## Li₂PbGeSe₂S₂ (Fmm2)
rSCAN results
remark: doubtful: it includes the strain energy of another functional's geometry
energy of mixing ΔE_mix (reference states: Li₂PbGeSe₄ and Li₂PbGeS₄, both in space group I4̄2m): 5.445 meV per atom